r²SCAN ΔSCF on r²SCAN+rVV10 geometries predicts that an Al atom (bonded to 3 N, and to O of the surface) of intact adsorbed Al(NMe2)3 on hydroxylated monoclinic HfO$_2$($\bar{1}$11) surface (2.3 terminal OH/nm², 2.3 bridging OH/nm²) (at a coverage of 0.76/nm²) (remark: not checked against measurements) has a core-level Al 2p3/2 binding-energy shift (relative to Al bonded to 3 N in gaseous Al(NMe2)3) of -0.34 eV, an initial-state part of the Al 2p3/2 shift (relative to Al bonded to 3 N in gaseous Al(NMe2)3) of 0.71 eV and a final-state (screening) part of the Al 2p3/2 shift (relative to Al bonded to 3 N in gaseous Al(NMe2)3) of -1.05 eV.
HSE06 hybrid DFT gives Zr on Al's site next to interstitial H in alpha-Al2O3 (R-3c) (charge -1, spin 1/2, about C1 symmetry) a total aluminum spin population of 0.04 electrons, a total hydrogen spin population of 0.05 electrons, a total oxygen spin population of 0.25 electrons and a total zirconium spin population of 0.65 electrons.
TASK predicts that a vacancy on an O site near the interface of SiO$_2$ with polar-face 4H-SiC (structure model 3) (C-face (000$\bar{1}$) 4H-SiC/a-SiO$_2$ interface 2, site 5.2 Å into the SiO$_2$, bonded to 2 Si) (remark: one site in one model; a metastable level in HSE06; not converged with the cell's size; the same calculation in HSE06 missed its lab check) has a position of the +2/+1 charge transition level relative to the valence-band maximum of 4H-SiC of 0.65 eV.
r²SCAN ΔSCF on r²SCAN+rVV10 geometries predicts that an N atom (in C3H8N; bonded to 2 C, and to 2 Si of the surface) of the adsorbed product of the step Hf(NEtMe)4 → Hf(NEtMe)3* + NEtMe* on bare α-quartz SiO2(0001), closed by siloxane bridges (coverage 0.70 per nm²) (remark: its lab check passed, but had no case like this; the product may have lower forms) has a BE(N 1s) relative to E$_{vac}$ of the surface prior to adsorption (single-line experimental calibration) of 406.23 eV.
r2SCAN meta-GGA gives an O atom (bonded to 2 Ga and 1 Zn; 3.64 Å from the defect) at an O vacancy holding two H (charge 0; as two H on metals; the missing O was bonded to 2 Ga and 1 Zn; nearest metals Ga at 1.7 Å, Zn at 1.8 Å, Ga at 2.1 Å, Ga at 3.0 Å and Ga at 3.3 Å) in amorphous Ga-Zn oxide (Ga:Zn = 2:1) (remark: such values missed their lab check; a learned potential made the glass) a ¹⁷O quadrupole coupling constant (C_Q) of 5.05 MHz and an asymmetry parameter of the nuclear quadrupole interaction of 0.46.
HSE06 hybrid DFT predicts that Fe on Al's site in Al7BN8 (Cm) (an ordered alloy, on the 4b site with 4 N neighbours at a mean 1.90 Å) (remark: a charge may not be stable; the carriers may be the host's own; a further charge may be stable; this method missed its lab check) has a lowest stable defect charge state of -2 e.
HSE06 on r²SCAN geometries predicts that an O atom (bonded to 1 In, 1 Ga and 2 Zn; 3.12 Å from the defect) at an O vacancy holding two H (charge +2; as one H on metal and a hydroxyl; the missing O was bonded to 2 In and 2 Zn; nearest metals Zn at 1.9 Å, In at 2.2 Å, In at 2.5 Å, Zn at 2.6 Å and Ga at 3.3 Å) in amorphous In-Ga-Zn oxide (In:Ga:Zn = 1:1:2) (remark: such values missed their lab check; a learned potential made the glass) has a ¹⁷O quadrupole coupling constant (C_Q) of -2.54 MHz.
DFT (PBEsol) gives the band of the bend of CH bonded to two C and Pt (mixed with the C-C stretch of CH bonded to two C and Pt; antisymmetric deformation of CH3 bonded to Pt; the highest in wavenumber of 5 such; one mode per cell) at the reacting site after the step Pt(MeCp)Me3 → C9H15Pt* + H* (Pt(MeCp)Me3 dissociates at a C-H bond of the ring's methyl) on Ru(0001) covered by a quarter monolayer of hcp-hollow O in a (2×2) structure (cell area 1.0 nm²) (remark: such values missed their lab check in r2SCAN+rVV10; the product may have lower forms) a harmonic normal-mode frequency of 1403 cm^-1.
rev-vdW-DF2//r²SCAN+rVV10 predicts that the etch step HF(g) → F (on 1 Si) + H (on 1 N), with the surface's N-Si parted (HF splitting its H-F bond, starting over Si and N) on bare β-Si3N4(10-10) (1.32 nm² cell) (remark: not checked against measurements) has an adsorption energy of the pre-reaction complex (negative if exothermic) of -0.60 eV and a reaction energy from separated reactants to product of -2.49 eV.
TASK on r²SCAN geometries gives Re-substituted β-Ga$_2$O$_3$ (C2/m, Re on Ga sites, Re/(Re+Ga) = 4.17 at.%, 1.6×10²¹ cm⁻³) (neutral dopants periodically arranged on C$_s$ sites with 6-fold oxygen coordination, undoped lattice constants from r2SCAN, SOC omitted) (remark: not checked against measurements; one dopant per cell can't show mixed charge states; dopant states pin the Fermi level, so the carrier count is an estimate) a number of conduction-band electrons per donor of 0.03.
r²SCAN+rVV10 on rev-vdW-DF2 geometries predicts that an ordered monolayer of the thiol C10H5F17S (R-SH → RS* + ½ H2, R = 1H,1H,2H,2H-perfluorodecyl) on unfunctionalized ZrN(100) (3.18 × 10¹⁴ molecules/cm², 2 per cell) (remark: not checked against measurements) has an energy change per molecule on reaction of the gas with the uncoated surface (negative if energy is released) of -2.82 eV and a substrate work function before coating of 2.30 eV.
DFT (PBEsol) predicts that the band of the In-O stretch of OH bonded to In and Zn (mixed with the Al-O stretch of O bonded to Al, Ga and In; Ga-O stretch of O bonded to Al, Ga and In; 2 modes per cell) at the reacting site after the step O-H* + O-AlMe2* → (O)2AlMe* + CH4 (earlier: AlMe3 monomer binds at O-H and loses Me as CH4) on amorphous InGaZnO4 with 6.9 OH per nm² (1.2 nm² cell) (remark: not checked against measurements; one small patch, and a learned potential made the glass; another conformer than in r2SCAN+rVV10; the product may have lower forms; rough, from few k-points) has an IR intensity per cell summed over both in-plane directions of 150 km/mol.
PBEsol on HSE06 geometries predicts that a vanadium atom occupying a Si lattice site complexed with H at an interstitial site in 4H-silicon carbide (4H polytype, charge 0, spin 1, on the quasi-cubic site of Si, about Cs symmetry, nucleus: Si with 4 C at 1.84 to 1.90 Å, 3.15 Å from the atom with the most spin, mean of 2 alike) has a site spin magnetisation (Voronoi-cell integration) of 0.009 electrons.
r²SCAN+rVV10 gives a shorted capacitor of polar (Pca21) Hf0.5Zr0.5O2 (001) between RuAl(110) electrodes (8 cation planes thick, ordered alloy, CsCl-type RuAl strained to fit the film, abrupt single-domain model, polarization counted from cubic fluorite, with 1/2 O removed and 1/2 N added for each outermost cation at its top interface, polarized toward the top interface, at the interface that the polarization points away from) (remark: not checked against measurements) an interfacial separation (outermost film cations to first electrode plane) of 2.72 Å, a Δz$_{buckling}$ (first electrode layer) of 0.27 Å, a total Bader charge in the interface-side half of the electrode slab of 3.96 e/nm², a Bader atomic charge averaged over the film's outermost O atoms of -1.39 e and a max. height of film O above the film's terminating cation layer of 1.56 Å.
r²SCAN molecular dynamics gives one impact of a neutral 50 eV Ar atom on (2×1)-reconstructed silicon (100) surface with one fluorine atom bonded to each dimer atom (incident at 75° from the normal, on a line that passes 0.63 Å from F 1.5 Å above the top and 1.83 Å from F 1.5 Å above the top, slab at 0 K, at the moment of the greatest force on the projectile) (remark: one trajectory, not a mean) a force on the incident particle of 37.3 eV/Å, a projectile distance to the closest fluorine atom of 1.41 Å, a depth of the incident particle beneath the highest host atom (negative when above) of -2.50 Å and an instantaneous projectile kinetic energy of 30.44 eV.
r²SCAN+rVV10 gives the (010) surface of NiSi (indexed in Pnma with b as the shortest axis), initially clean, following adsorption of 7.1 oxygen atoms per nm² (1.13 nm² surface cell) (remark: a rebuilt layer, which a real surface needn't reach; the starting surface has a lower form) a mean Bader charge of lifted surface Si bonded to 3 O from the added atoms, before modification of 0.47 e, a mean Bader charge on the modified surface, lifted Si bonded to 3 added O of 2.72 e, a mean d(Si–Ni) of intact back bonds before modification (lifted surface Si bearing 3 added O) of 2.246 Å and a mean interatomic distance r(Si–Ni) in the modified structure for intact back bonds of outward-displaced surface Si coordinated by 3 added O of 2.307 Å.
r²SCAN+rVV10 predicts that GaN, layered hexagonal, buckling suppressed by constraint, cation-site dopants Li (4.17%) and Ta (4.17%) (zero stress, one Ga$_{44}$Li$_2$Ta$_2$N$_{48}$ special quasirandom structure (SQS)) has an effective CN of N of 3.6 and an average first-shell bond length of N of 1.946 Å.
r²SCAN-D4//ωB97X-D3(BJ) gives the electron-attachment-induced cleavage of vapor-phase SbCl$_2$(NiPr$_2$) into neutral SbCl(NiPr$_2$) and the atomic chlorine anion (remark: not checked against measurements) a thermodynamic threshold (T = 0 K) of -0.05 eV.
PBEsol (partly with r²SCAN force constants) + T-matrix and Boltzmann transport predicts that B at an interstitial site (B$_{\mathrm{i}}$) in alpha-germanium (defect charge -1, carrier-phonon scattering not included) (remark: the same calculation in r2SCAN missed its lab check on dopants that give free carriers; rough, as its electronic state depends on the k-points; the host's gap nearly or wholly closes in this functional; sensitive to a small gap between the defect's levels) has a k$_L$ (300 K, defect conc. 1e17 cm⁻³) of 49.8 W/(m·K), a lattice thermal conductivity (LTC) with 1 × 10^18 defects/cm^3 at T = 300 K of 48.9 W/(m·K), a lattice thermal conductivity at 300 K for a defect concentration of 1 × 10¹⁹ cm⁻³ of 42.6 W/(m·K), a κ$_{ph}$ (T = 300 K, N$_{def}$ = 1 × 10²⁰ cm⁻³) of 25.4 W/(m·K) and a phonon thermal conductivity at 300 K and a defect density of 1 × 10²¹ cm⁻³ of 9.60 W/(m·K).
HSE06 (partly with r²SCAN force constants) + T-matrix and Boltzmann transport predicts that Mn on Ga's site in alpha-Ga2O3 (R-3c) (charge +1, 3 unpaired electrons, no free-carrier scattering, averaged over directions) (remark: the same calculation in r2SCAN missed its lab check on dopants that give free carriers; the defect's scattering is probably a little low; leaves out scattering by the defect's spin or reorientation) has a k$_L$ (300 K, defect conc. 1e17 cm⁻³) of 14.7 W/(m·K), a lattice thermal conductivity (LTC) with 1 × 10^18 defects/cm^3 at T = 300 K of 14.7 W/(m·K), a lattice thermal conductivity at 300 K for a defect concentration of 1 × 10¹⁹ cm⁻³ of 14.6 W/(m·K), a κ$_{ph}$ (T = 300 K, N$_{def}$ = 1 × 10²⁰ cm⁻³) of 14.2 W/(m·K) and a phonon thermal conductivity at 300 K and a defect density of 1 × 10²¹ cm⁻³ of 11.3 W/(m·K).
ωB97M-V/C-PCM//B3LYP-D4 predicts that Si-Ge bond breaking by HF$_2$⁻(aq) in SiGe modeled as a SiH$_2$(GeH$_3$)-GeH$_3$ cluster (with 4 extra explicit water molecules and 1 M etchant, via an associative route other than the lowest route identified) (remark: this method missed its lab check; rough, as a constrained structure stands in for a saddle; ωB97M-V's barriers for Ge and SiGe are far above those from measured etch rates) has a ΔG‡ at 25 °C (maximum rise in G from the reactants or any prior minimum) of 91.1 kJ/mol.
HISS gives an O vacancy with added H near the interface of SiO$_2$ on relaxed Si$_{0.5}$Ge$_{0.5}$(001) (0.0 Å deep in a-SiO$_2$, measured from interface 1) (remark: one site in one model; a metastable level in HSE06; the same calculation in HSE06 missed its lab check) a defect transition level (+1/0) above E$_V$ of Si$_{0.5}$Ge$_{0.5}$ of 0.72 eV and a defect transition level (0/-1) above E$_V$ of Si$_{0.5}$Ge$_{0.5}$ of 0.48 eV.
r²SCAN+rVV10//rev-vdW-DF2 predicts that the reaction Al(N(CH$_3$)$_2$)2(EtCp)* → Al(N(CH$_3$)$_2$)(EtCp)* + N(CH$_3$)$_2$* on Al/Ru-terminated RuAl(110) (remark: this method puts whole depositions too far uphill; an adsorbate's ring lies on the surface, and has nearly left its metal; the slab's lower magnetic state isn't used) has a reaction energy E$_{rxn}$, non-interacting separate adsorbates of 0.65 eV.
PBE0-D3(BJ)/SMD//B3LYP-D4 gives breaking of the Al–N bond in the AlN model compound Al(OH)$_2$(H$_2$O)-NHAl(OH)$_2$(H$_2$O) by ethanoic acid under aqueous conditions (3 additional explicit water molecules, 1 M etchant, pathway in which the metal first binds the incoming group) (remark: this method missed its lab check; includes the metal's uptake of water; the metal may hold too few waters; forms with a further bridge, which can be much lower, were left out) a ΔG of the reactant complex vs. separated reactants (25 °C) of -14.1 kJ/mol, a ΔG‡(TS1) vs. separated reactants (Al–O formation + H transfer, 25 °C) of -0.7 kJ/mol and a free energy of the product complex with respect to the isolated reactants at 25 °C of -66.8 kJ/mol.
PW6B95-D3(BJ)//ωB97X-D3(BJ) gives the complex of WBr4 with GeH3Br produced in the gas-phase abstraction reaction between WBr5 and GeH3 (on the triplet surface) (remark: not checked against measurements; strong spin-orbit coupling is left out) an enthalpy change from the free reactants at 298 K of -194.4 kJ/mol.
RPBE//r²SCAN+rVV10 predicts that initially bare bixbyite In2O3(111), after adsorbing 5.1 HBr per nm² (1.78 nm² cell) (remark: a rebuilt layer, which a real surface needn't reach) has a change in vacuum level on surface modification, aligned to the potential in the slab interior of 0.88 eV.
r2SCAN meta-GGA predicts that Li in solid solution in divanadium nitride (P$\bar{3}$1m) (Δμ$_i$ ≤ 0 and vacancy E$_f$ ≥ 0 as the only bounds on the rich limits, no limits from other compounds) (remark: this method missed its lab check; this route is in doubt) has an equilibrium activation energy Q for diffusion via V vacancies in the V-rich limit, measured from its lowest-energy site of 5.21 eV and an equilibrium activation energy for diffusion by the V vacancy mechanism, relative to its most stable site (N-rich limit) of 3.57 eV.
PBEsol on HSE06 geometries gives an O–Si defect pair (OP–SiIn) in ZB indium(III) phosphide (charge +1, spin 1/2, about Cs symmetry, nucleus: In with 1 O at 2.27 Å and 3 P at 2.55 to 2.65 Å, 4.02 Å from the atom with the most spin) (remark: this charge is never the stable one; the isotropic part lacks core polarization) an A$_{iso}$(¹¹⁵In) of 164 MHz and an anisotropic ¹¹⁵In hyperfine interaction constant b (A∥ = a + 2b) of 12.1 MHz.
HSE06 on r²SCAN+rVV10 geometries gives GaN, layered hexagonal, buckling suppressed by constraint, cation-site dopants Be (25%) and Si (25%) (zero stress, one Ga$_{24}$Be$_{12}$Si$_{12}$N$_{48}$ special quasirandom structure (SQS)) (remark: not checked against measurements) a valence band offset relative to the wurtzite phase (anion-aligned) of 1.11 eV and an E$_{CBM}$ − E$_{CBM}$(wurtzite), aligned at the anions of -0.33 eV.
r2SCAN meta-GGA predicts that a single interstitial Na atom in a-Zr$_{41}$Si$_{11}$N$_{48}$ (relaxed from the largest voids, site-averaged) (remark: a learned potential made the glass) has a net atomic charge of Na from Bader analysis, saddle point of the easiest hop of 0.80 e, a Bader atomic volume of Na at the saddle point of the lowest-barrier jump of 8.0 Å3, an atomic magnetic moment of Na at the saddle of the minimum-barrier hop of 0 μB and a shortest interatomic distance to Na at the saddle point of the minimum-barrier jump of 2.21 Å.
DD-PBE0 on HSE06 geometries gives an Al–H defect pair (Al$_{\mathrm{Zr}}$–H$_{\mathrm{i}}$) in ordered Hf$_{0.5}$Zr$_{0.5}$O$_2$ (Pc) (polar orthorhombic phase, Hf and Zr in alternate (001) planes, charge +1, spin 1/2, about C1 symmetry, nucleus: Al with 5 O at 1.85 to 1.97 Å and 1 H at 2.13 Å, part of the defect, 2.52 Å from the atom with the most spin) (remark: a lower, rearranged state exists; the isotropic part lacks core polarization) an isotropic hyperfine parameter a for ²⁷Al of -7.02 MHz and a b(²⁷Al) = (A$_∥$ − A$_{iso}$)/2 of 0.70 MHz.
transition-state theory on HSE06-D3(BJ)//r²SCAN+rVV10 gives the etch step *TiF2 + HCl(g) → *TiF2-Cl + H (on 1 O) (HCl splitting its H-Cl bond) on anatase TiO$_2$(101), fluorinated, with 5.2 terminal F and 5.2 bridging F nm⁻² (1.16 nm² surface cell) (remark: not checked against measurements) a log10 of the forward rate per vacant site (s⁻¹) from the gas at a reactant partial pressure of 1 Torr and 25 °C of -20.5, a log10 of the forward rate per vacant site (s⁻¹) from the gas at a reactant partial pressure of 1 Torr and 250 °C of -10.7, a log10 of the forward rate per vacant site (s⁻¹) from the gas at a reactant partial pressure of 1 Torr and 600 °C of -5.4, a log10 of the elementary-step rate constant in s⁻¹ from the adsorbed state at T = 25 °C of -15.0 and a log10 of the elementary-step rate constant in s⁻¹ from the adsorbed state at T = 250 °C of -4.1.